First-principles data

CsGeO6Cl (space group P312), -0.8% uniaxial strain along [11-20] by r2SCAN0 → calculated smallest direct gap 5.499 eV
FeWV6 (space group No. 38), (001) biaxial strain, ε = -0.5% by HISS → calculated band gap 0.00 eV
SnGa4Sb2Te (space group No. 42), ordered I-42m structure by B1WC → calculated band gap 0.62 eV
LaZnHfAs3 (space group P21/m) by PBEsol → density of states within about 0.4 eV of the Fermi level 0.152 states/eV per atom